crystal & symmetry & method & remark & top optical phonon [cm⁻¹] \\
\hline
Pb6HgSe3Te4 & R3m, no. 160 & PBEsol & without LO-TO splitting & 160 \\
CaYPt4In2 & P-6m2, no. 187 & PBEsol & without LO-TO splitting & 222 \\